{"compound": "InB3NP3", "space_group": "Pm", "system": "at 9 GPa", "method": "PET-OMat-S (machine-learned potential)", "V/N [A^3/atom]": 12.4}
{"compound": "Al2MgGeO6", "space_group": "R-3", "method": "r2SCAN", "V/N [A^3/atom]": 9.9}